Within GGA-PBEsol, orthorhombic ordered Mg0.25Cd0.25Zn0.5S (Amm2) (remark: without LO-TO splitting) is found to have a maximum zone-center phonon frequency (no LO-TO splitting) of 348 1/cm.